First-principles data

monoclinic HfO2 [P2_1/c, No. 14], N-Sn pair (N_O–Sn_Hf) by DFT-r2SCAN -> metastable transition level above valence band (+4/+3) 0.35 eV, metastable transition level above valence band (+3/+2) 0.32 eV, metastable transition level above valence band (+1/0) 0.83 eV, metastable transition level above valence band (0/-1) 0.98 eV, metastable transition level above valence band (-1/-2) 4.45 eV
hexagonal La2O3, Ge-N pair (Ge_La–N_O) by PBE0 (remark: Ge_La–N_O(+5) may not be converged) -> metastable transition level above valence band (+5/+4) 1.92 eV
anatase TiO2 [I41/amd], Ti vacancy by DFT-HSE06 -> metastable transition level above valence band (-1/-2) 2.01 eV, metastable transition level below conduction band (-1/-2) 1.64 eV, metastable transition level above valence band (-2/-3) 2.22 eV, metastable transition level below conduction band (-2/-3) 1.43 eV, metastable transition level above valence band (-3/-4) 1.12 eV, metastable transition level below conduction band (-3/-4) 2.53 eV
ZnGaInO4 [P2/m, No. 10], N substituting for O, ordered alloy structure by PBE0 (remark: N_O(+4) may not be converged) -> metastable transition level above valence band (+4/+3) 1.85 eV
ZrHfO4 [Pc, No. 7], Al-Si pair (Al_Hf–Si_Hf), ordered alloy structure by DFT-HSE06 -> metastable transition level above valence band (-1/-2) 5.40 eV, metastable transition level below conduction band (-1/-2) 0.18 eV
tetragonal rutile SnO2, N-Zn pair (N_O–Zn_Sn) by DFT-HSE06 -> metastable transition level above valence band (+2/+1) 2.56 eV, metastable transition level below conduction band (+2/+1) 0.28 eV, metastable transition level above valence band (+1/0) 1.85 eV, metastable transition level below conduction band (+1/0) 0.99 eV, metastable transition level above valence band (0/-1) 2.38 eV, metastable transition level below conduction band (0/-1) 0.46 eV
zircon-type HfSiO4, Ti-vacancy pair (Ti_Hf–V_Si) by PBE0 (remark: Ti_Hf–v_Si(0) can rearrange into a lower defect; the host may rearrange around Ti_Hf–v_Si(0); Ti_Hf–v_Si can rearrange into a lower defect) -> metastable transition level above valence band (0/-1) 2.32 eV
baddeleyite (ZrO2), C-Mg pair (C_O–Mg_Zr) by DFT-HSE06 -> metastable transition level above valence band (-2/-3) 3.98 eV, metastable transition level below conduction band (-2/-3) 1.23 eV, metastable transition level above valence band (-3/-4) 3.47 eV, metastable transition level below conduction band (-3/-4) 1.74 eV
β-Si3N4, Ge substituting for Si by DFT-r2SCAN -> metastable transition level above valence band (0/-1) 4.94 eV, metastable transition level above valence band (-1/-2) 3.12 eV
α-Al2O3 [R-3c, No. 167], F-O pair (F_O–O_i) by DFT-r2SCAN (remark: F_O–O_i(0) has rearranged away from the named sites; F_O–O_i(-1) has rearranged away from the named sites) -> metastable transition level above valence band (0/-1) 1.34 eV
low quartz (SiO2), Hf-S pair (Hf_Si–S_O) by DFT-HSE06 -> metastable transition level above valence band (0/-1) 7.24 eV, metastable transition level below conduction band (0/-1) 0.54 eV
wurtzite ZnO [P63mc], Li on Zn's site next to N on O's site by DFT-HSE06 (remark: the host may rearrange around Li_Zn–N_O(+4)) -> metastable transition level above valence band (+4/+3) 0.49 eV, metastable transition level below conduction band (+4/+3) 2.04 eV
cubic Y2O3, Ge-Ge pair (Ge_Y–Ge_Y) by DFT-r2SCAN (remark: some electrons of Ge_Y–Ge_Y(-4) may be the host's own; the host may rearrange around Ge_Y–Ge_Y(-4)) -> metastable transition level above valence band (-3/-4) 4.41 eV
monoclinic Ga2O3, C substituting for O by DFT-HSE06 -> metastable transition level above valence band (+1/0) 1.90 eV, metastable transition level below conduction band (+1/0) 2.28 eV
wurtzite GaN [P6_3mc, No. 186], C-Zn pair (C_N–Zn_Ga) by DFT-HSE06 -> metastable transition level above valence band (+4/+3) 0.98 eV, metastable transition level below conduction band (+4/+3) 2.22 eV, metastable transition level above valence band (+3/+2) 0.61 eV, metastable transition level below conduction band (+3/+2) 2.59 eV, metastable transition level above valence band (+2/+1) 1.66 eV, metastable transition level below conduction band (+2/+1) 1.54 eV
sinoite (Si2N2O), vacancy on the Si sublattice by PBE0 (remark: the host may rearrange around v_Si(-2); v_Si can rearrange into a lower defect) -> metastable transition level above valence band (-1/-2) 2.82 eV